r2SCAN predicts that the (001) surface of MgSb2S4 (space group Pnma) (another cut) has a surface energy of 0.28 J/m2.
r2SCAN predicts that a (0001)-oriented Ta4Ge2C3 surface (space group P-3m1) has a surface energy of 0.71 J/m2.
r²SCAN+rVV10 predicts that a (111)-oriented Zr3TiO surface (space group Pm-3m) has a surface energy of 2.10 J/m2.
r2SCAN predicts that a (103)-oriented Ir5B2P surface (space group I4/mcm) (remark: perhaps lowered by a distortion) has a surface energy of 1.43 J/m2.
r2SCAN gives a (001)-oriented Ho21Ga40Sb2 surface (space group P-1) a surface energy of 0.79 J/m2.
r2SCAN predicts that the (101) surface of ZrTi3O8 (space group C222) has a surface energy of 0.79 J/m2.
r²SCAN+U+rVV10 gives the (112) surface of Ni(BF4)F (space group I-4) a surface energy of 0.49 J/m2.
r2SCAN gives the (031) surface of Ni3GaGe2Si3 (space group Imm2) (no spin) a surface energy of 1.05 J/m2.
r²SCAN+rVV10 gives a (100)-oriented Sr8Sb5Br surface (space group I-4) (remark: perhaps lowered by a distortion) a surface energy of 0.65 J/m2.
r2SCAN predicts that a (11-20)-oriented Ag5Sb4O12 surface (space group R3m) has a surface energy of 0.87 J/m2.
r2SCAN gives a (012)-oriented Nb6O surface (space group Fddd) a surface energy of 2.37 J/m2.
r2SCAN gives a (331)-oriented Ni2Zn3Si surface (space group Fd-3m) (non-spin-polarized) a surface energy of 1.64 J/m2.